First-principles data

[r2SCAN+rVV10] CsRbPtH2 [R3m], self-trapped hole: trapping energy = 0.45 eV, level energy relative to the VBM (E − E_VBM) = 1.01 eV, distortion energy E_dist = 0.56 eV, activation energy for hopping = 0.14 eV
[r2SCAN meta-GGA] rhombohedral AgTaO3 [R-3c, #167], self-trapped hole (STH): trapping energy = 0.57 eV, level energy relative to the VBM (E − E_VBM) = 1.63 eV, distortion energy E_dist = 1.06 eV, activation energy for hopping = 0.20 eV